Computed values

compound; space group; theory; lanthanum 5d occupation number per atom; centroid of the occupied La 5d PDOS (E_F = 0) [eV]; lanthanum 4f occupation number per atom; centroid of the occupied La 4f PDOS (E_F = 0) [eV]; nickel 3d occupation number per atom; centroid of the occupied Ni 3d PDOS (E_F = 0) [eV]
tetragonal La₂Ni₄ZnP₃; P-4m2, tetragonal; DFT (r2SCAN); 2.5; -3.18; 0.2; -2.16; 8.9; -2.09